First-principles data

Task: estimate the r2SCAN+D4 result for monoclinic Ta₂VO₃(AsO₄)₃ [#13].
Answer: shear modulus 62 GPa and elastic modulus 145 GPa